Calculated properties

With PBEsol, we obtain for randomly placed P atoms on Si sites in cobalt disilicide (CoSi2) in Fm-3m (12.1 per 100 lattice sites, or 18% of the Si sites) a typical distance from P to the nearest P of 2.78 Å, a typical distance from P to the nearest Co of 2.23 Å, a typical distance from P to the nearest Si of 2.63 Å, a typical distance from Co to the nearest Co of 3.64 Å, a typical distance from Co to the nearest Si of 2.28 Å and a typical distance from Si to the nearest Si of 2.61 Å.
Calculations on the amorphous phase of Rh80P20 (melt-quenched) with PBEsol (remark: a learned potential made the glass) yield a typical distance from P to the nearest P of 3.46 Å, a typical distance from P to the nearest Rh of 2.26 Å and a typical distance from Rh to the nearest Rh of 2.61 Å.